Simulation summary

When CaGa<sub>2</sub>Te<sub>4</sub>(010) surface (space group Cccm) is calculated with r²SCAN, the γ<sub>surf</sub> is 0.29 J m⁻².
We ran r²SCAN on CaTh<sub>4</sub>As<sub>5</sub>(105) surface (space group Immm) and found that its γ<sub>surf</sub> is 0.80 J m⁻².
When orthorhombic Ni<sub>3</sub>(AsO<sub>4</sub>)<sub>2</sub>(131) surface is calculated with r²SCAN+U+rVV10, the γ<sub>surf</sub> is 1.42 J m⁻².
When the (100) surface of CaCrO4 (space group I41/amd) (no spin) is calculated with r²SCAN, the γ<sub>surf</sub> is 0.37 J m⁻².